Computed values

crystal & system & theory & remark & lower limit of log10 of the uptake-rate ratio W(110)/Si₃N₄ at 150 °C & lower limit of log10 of the uptake-rate ratio W(110)/Si₃N₄ at 250 °C & lower limit of log10 of the uptake-rate ratio W(110)/Si₃N₄ at 350 °C & upper limit of log10(R_W(110)/R_Si₃N₄) for uptake at 150 °C & upper limit of log10(R_W(110)/R_Si₃N₄) for uptake at 250 °C & upper limit of log10(R_W(110)/R_Si₃N₄) for uptake at 350 °C \\
\hline
clean W(110) vs. a-Si₃N₄, σ(NH₂) = 4.3 nm⁻², σ(NH) = 4.3 nm⁻² & initial uptake of HfCl4 after the inhibitor hexafluoroacetylacetone (enol) (100 Pa; a full layer wherever it stays), precursor at 10 Pa & transition-state theory on optB88-vdW//r²SCAN+rVV10 (no better than guessing on published processes) & r2SCAN+rVV10 missed its lab check on sticking probabilities; first steps on ideal surfaces, not a film's selectivity; one patch of a glass that a learned potential made; the limits are for a further step that takes 1 s or no time; the slab has a lower form; this approach missed its lab check on selectivity; uptake on W(110) is rough & 11.0 & 6.5 & 3.5 & 15.3 & 13.5 & 12.2 \\